According to SevenNet-0 (machine-learned potential), SrRhGe3 (I4mm) (external pressure of 5 GPa) (remark: without LO-TO splitting) has an ω_max(Γ) of 230 cm⁻¹.

At the LDA level, Hf4AuSiC2 (P-6m2) shows a DOS near E_F (about ±0.2 eV) of 0.463 states/eV per atom.

At the GGA-PBEsol level, MgHgTe2 (Pmn2_1) (external pressure of 2 GPa) shows a calculated smallest valence-to-conduction band gap at the same k-point of 0.718 eV.

At the optB86b-vdW level, SbGa3P3As (R3m) shows a calculated E_g of 0.00 eV.